According to hybrid DFT (HSE06), indium at the titanium position in anatase (O$_{2}$Ti) has a closest indium–oxygen distance, charge state +2 of 2.04 Å, a Δr(In) from the lattice site, q = +2 of 0.09 Å, a closest indium–oxygen distance, charge state +1 of 2.05 Å, a Δr(In) from the lattice site, q = +1 of 0.12 Å, a closest indium–oxygen distance, charge state -1 of 2.07 Å and a Δr(In) from the lattice site, q = -1 of 0.00 Å. At the DD-RSH-CAM level, indium at the silicon position in tetragonal O$_{4}$SiZr (space group I4$_{1}$/amd, tetragonal) (remark: this charge state isn't settled) shows a closest indium–oxygen distance, charge state +3 of 1.95 Å, a Δr(In) from the lattice site, q = +3 of 1.70 Å, a closest indium–oxygen distance, charge state +2 of 1.93 Å, a Δr(In) from the lattice site, q = +2 of 1.45 Å, a closest indium–oxygen distance, charge state -1 of 1.95 Å and a Δr(In) from the lattice site, q = -1 of 0.01 Å.